β-Si3N4(10-10) with 4.5 NH2 and 4.5 NH per nm² by HSE06//r2SCAN+rVV10 (remark: a thin slab's edges, which may be those of its other face) -> energy of the top of the valence band relative to the vacuum level -5.45 eV
gas-phase dissociative ionization e⁻ + InCl3(NHMe2) → InCl3 + HNMe2⁺ + 2 e⁻ by PBE0-D3(BJ)//ωB97X-D3(BJ) (remark: not checked against measurements) -> thermochemical reaction threshold ΔE(0 K) 9.52 eV
an O vacancy near the interface of amorphous Al2O3 on bixbyite In2O3(001), 2.4 Å into the bixbyite In2O3 from interface 1, total charge +1, reaction: H in the O vacancy → the vacancy + H on a nearby anion by HISS (remark: one path at one site in one model; not checked against measurements) -> forward activation energy 2.00 eV
Ti3AlC(001)–amorphous HfO2–Ti3AlC(001) junction, O atom (bonded to 3 Hf at 1.98 to 2.27 Å; 4.3 Å into the amorphous HfO2 from the electrode's outer plane) in a stack by PBEsol ΔSCF on r2SCAN geometries (remark: atoms' shifts narrowly missed their lab check; one small model of the interface; the stack's own moments are left out; the oxide's binding energies are probably too high) -> oxygen 1s photoelectron binding energy Eb below the Fermi level, calibrated to one experimental reference line 531.14 eV
(001) facet of CuCl2, reaction Cu* + 2 Cl* + pyridine(g) → Cu vacancy + CuCl2(py)(g) (py = pyridine) at a top Cu atom (originally bonded to 4 Cl), 1.67 nm^2 surface supercell by rev-vdW-DF2//r2SCAN+rVV10 (remark: not checked against measurements; a lower magnetic state may exist; its electronic state is in doubt) -> overall reaction energy per atom removed 1.57 eV
non-crystalline In–Ga–Zn oxide with [In]:[Ga]:[Zn] = 1:3:2, Zn atom (bonded to 4 O; 3.65 Å from the defect) at interstitial H (charge +1; as a hydroxyl; nearest metals Zn at 2.2 Å, Zn at 2.4 Å, Ga at 2.4 Å, Zn at 2.5 Å and Zn at 2.5 Å) by r²SCAN (remark: such values missed their lab check; a learned potential made the glass) -> QCC C_Q for Zn-67 21.2 MHz, quadrupolar asymmetry 0.30
monoclinic ZrO2 [P21/c], interstitial H next to interstitial H, charge -1, spin 1/2, about C1 symmetry by HSE (remark: this charge is never the stable one) -> combined contribution of all hydrogen atoms to the net spin magnetisation 0.02 electrons, combined contribution of all oxygen atoms to the net spin magnetisation 0.28 electrons, combined contribution of all zirconium atoms to the net spin magnetisation 0.70 electrons
gas-phase reaction of Pt(CH2CHCH2)2 with H2 giving the oxidative-addition product PtH2(CH2CHCH2)2 by ωB97X-D3(BJ) -> atomic charge of Pt in the first reactant from Hirshfeld population analysis 0.27 e, reactive hydrogen–hydrogen bond length in the second reactant 0.76 angstrom, Mayer bond order of the reactive hydrogen–hydrogen bond in reactant 2 1.00
atomic N adsorbed on bare Cu2O(111), coverage 0.81 per nm² by HSE06-D3//r2SCAN+rVV10 (remark: not checked against measurements; distant slab atoms move, so it may depend on the cell's size; the surface is metastable, as it has a lower form) -> binding energy to the surface (negative if bound) -1.75 eV, adsorption energy relative to ½ N2 3.16 eV
clean (110) surface of Mo, reaction BH3 → BH2* + H* (dissociative adsorption), periodic surface cell, 1.12 nm² by transition-state theory on rev-vdW-DF2//r2SCAN+rVV10 (remark: r2SCAN+rVV10 missed its lab check on barriers) -> log10 of the rate constant in s⁻¹ from the adsorbed state at 100 °C 9.1, log10 of the rate constant in s⁻¹ from the adsorbed state at 200 °C 10.1, log10 of the rate constant in s⁻¹ from the adsorbed state at 300 °C 10.7, log10 of the rate constant in s⁻¹ from the adsorbed state at 400 °C 11.2
wurtzite beryllium oxide [P6_3mc], Hf substitutional on Be, atoms exchanged with reservoirs of the pure elements by HSE (remark: a hybrid suits this metal reservoir poorly; not checked against measurements) -> formation energy with the Fermi level at midgap 5.19 eV, preferred defect charge q with the electron chemical potential at mid-gap 2 e, E_form at the VBM (q = +2) -4.37 eV, E_form at the VBM (q = +1) 1.23 eV, E_form at the VBM (q = 0) 7.99 eV, E_form at the VBM (q = -1) 15.80 eV
CH3CH(ads) → CH3C(ads) + H(ads) on Al-terminated Al3Ta(110) by r2SCAN+rVV10//rev-vdW-DF2 (remark: not checked against measurements) -> reaction energy with each species adsorbed separately 0.62 eV
gaseous nOctSH, name: 1-octanethiol by B2GP-PLYP-D3(BJ)//ωB97X-D3(BJ) (remark: not checked against measurements; the ion is at best metastable) -> adiabatic EA (anion relaxes to weakly associated fragments) -0.50 eV, vertical detachment energy (VDE) of the anion as a loosely bound fragment complex 2.53 eV
gaseous RuHF2, name: difluorohydridoruthenium by CCSD(T)//ωB97X-D3(BJ) (remark: not checked against measurements) -> ionization energy without geometry relaxation 10.71 eV, AIE 10.65 eV, vertical electron affinity (VEA) 1.89 eV, electron affinity (adiabatic) 2.00 eV, anion VDE 2.12 eV
helium–ruthenium neutral-atom pair in isolation, for the lowest-energy unrestricted determinant found by scalar-relativistic r2SCAN -> net number of unpaired electrons at 1.4 Å 2, net number of unpaired electrons at 1.5 Å 2, net number of unpaired electrons at 1.6 Å 2, net number of unpaired electrons at 1.8 Å 4, net number of unpaired electrons at 2 Å 4, net number of unpaired electrons at 2.2 Å 4
tantalum [Im-3m], random distribution of interstitial hydrogen, concentration of 3.0 per 100 host sites by LDA on PBEsol geometries -> N(EF) 1.2 states/(eV atom)
isolated Cu adatom at a close-packed step of the Cu(100) surface by transition-state theory on RPBE with r2SCAN+rVV10's prefactor (remark: the same calculation in r2SCAN+rVV10 missed its lab check on barriers) -> periphery-diffusion hopping rate per path along the foot of the step at 25 °C 2e+07 s⁻¹, periphery-diffusion hopping rate per path along the foot of the step at 100 °C 2.3e+08 s⁻¹, periphery-diffusion hopping rate per path along the foot of the step at 250 °C 3.8e+09 s⁻¹, periphery-diffusion hopping rate per path along the foot of the step at 400 °C 1.8e+10 s⁻¹
amorphous InGaZnO4, H atom (neighbours Ga at 1.56 Å (which has 4 O); nearest O at 2.82 and 2.83 Å) at an O vacancy holding one H (charge 0; as H on metal; the missing O was bonded to 2 Ga and 1 Zn; nearest metals Ga at 1.9 Å, Zn at 2.5 Å, Ga at 2.9 Å, Ga at 3.0 Å and In at 3.6 Å) by HSE06 on r2SCAN geometries (remark: not checked against measurements; a learned potential made the glass; this form is never the stable one in HSE06) -> A_iso(¹H) 3 MHz, smallest-magnitude principal value of the ¹H hyperfine tensor 1.5 MHz, ¹H HFCC (intermediate-magnitude principal component) 1.8 MHz, ¹H hyperfine coupling tensor principal component (largest in magnitude) 5.7 MHz
Ga-doped m-Hf0.5Zr0.5O2 (P21/c), 6.25 cat% Ga, with 1.56% compensating O vacancies, epitaxial constraint: polar phase (001), biaxial strain -1%, orientation of lowest energy for this phase, 1 SQS, Hf15Zr15Ga2O63 by LDA (remark: not checked against measurements) -> mean static relative permittivity at constant strain 18.1, out-of-plane static dielectric constant (constant strain, long axis parallel to the film normal, twofold axis perpendicular to it) 15.6, ε∞ (mean) 5.11, smallest principal component of the clamped static dielectric tensor 15.2, intermediate principal component of the static permittivity tensor (clamped) 19.2, highest principal static relative permittivity at constant strain 20.0
α-alumina [R-3c], In substitutional on Al, orientationally averaged, 1×10²⁰ cm⁻³ defects in the -2 charge state, In displaced from the lattice site on relaxation, without phonon–carrier scattering by r2SCAN + T-matrix and Boltzmann transport (remark: this method missed its lab check on dopants that give free carriers; the defect's scattering is probably a little low; may not be converged in the phonon mesh) -> κL reduction at room temperature 36 %, increase in inverse thermal conductivity at room temperature 14 m K/kW
the gas-phase dissociation ZnHBr⁻ → ZnBr⁻ + H by ωB97M-V//ωB97X-D3(BJ) (remark: not checked against measurements) -> dissociation energy (T = 0 K) 1.48 eV
BN [F-43m], interstitial P, charge +3 by r²SCAN -> on-site force constant of P along the softest direction 42.5 eV/Å², middle eigenvalue of the on-site force-constant matrix of P 53.0 eV/Å², on-site IFC of P (stiffest axis) 53.0 eV/Å²
adsorbate-free W(110) surface, ordered monolayer of the carboxylic acid C3H6O2 (R-COOH → RCOO* + ½ H2, R = ethyl), 3.54 molecules/nm², 1 per cell by BEEF-vdW on rev-vdW-DF2 geometries (remark: this kind of calculation missed its lab check; such changes were mostly too negative; a carboxylate has bent over, and binds through its carbon too) -> Φ_coated − Φ_uncoated -1.26 eV
Si46N32C26H28 model of a-SiCN:H at 21 at% H, reaction Si-H + NH3 → Si-NH2 + H2 of one molecule with one Si-H bond, at one 1.49 Å bond picked for a low transition state, with the attacked Si bonded to 1 H and 3 N, and the leaving H to 1 Si, at the transition state by r2SCAN+rVV10 (remark: the glass is a bond-switching model; other bonds change too; the highest of 2 saddles) -> Bader charge on the attacked Si atom 3.09 e, q_Bader(leaving H) -0.53 e, partial charge (Bader) on the molecule's N -1.51 e, Bader effective charge of the H atom that undergoes transfer 0.36 e